Computed values

rev-vdW-DF2 gives AgCl (space group Cmcm) (on the lattice of InCl) a mean distance to the nearest neighbour of 2.552 Å and a mean distance from the Ag site to its 5 nearest neighbours of 3.003 Å.